defect complex of an oxygen vacancy and an added nitrogen atom near the a-SiO2/a-InGaZnO4 heterointerface, a-InGaZnO4 side of interface 1, d = 2.2 Å | HSE06 (remark: one site in one model; a metastable level; the glass itself may hold the carrier; this method missed its lab check) | ε(0/-1) − E_VBM, a-InGaZnO4: 1.70 eV